Within ωB97X-D3(BJ), gaseous ScO(OH)⁺ (doublet, cation of: hydroxooxoscandium) is found to have a shortest distance from the central scandium atom to a ligand oxygen atom of 1.774 Å, a maximum Sc–O distance (central atom to ligand) of 1.862 Å and a θ_O-Sc-O of 110 deg.